With harmonic transition-state theory on rev-vdW-DF2, we obtain for the reaction Mo(C6H6)2* → Mo(cyclo[CCHCHCHCHCH])(C6H6)* + H* on Mo(110) precovered with 1.1 C6H6 per nm² (surface cell area 1.75 nm²) (remark: this method missed its lab check on clean surfaces' barriers; any barrier to entering the layer is left out; may be too fast, as any rise to the separated fragments isn't counted) a log₁₀ of the reaction probability per gas-surface collision at 300 °C, without blocking by the layer of 0.0.